Simulation summary

| Crystal | Space group | Functional | Unit-cell edge length a [Å] | Lattice parameter b [Å] | Lattice parameter c [Å] | D_calc [g/cm^3] | Mean distance to the closest neighbouring atom [Å] | Mean interatomic distance between sulfur and its 3 nearest neighbouring atoms [Å] | measured |
|---|---|---|---|---|---|---|---|---|---|
| monoclinic Sn2S3 | C2/m | r²SCAN+rVV10 | 6.682 | 3.861 | 9.214 | 4.808 | 2.644 | 2.671 | Sn2S3 (ottemannite, Pnma): density = 4.806 g/cm³ (calculated from X-ray cell) |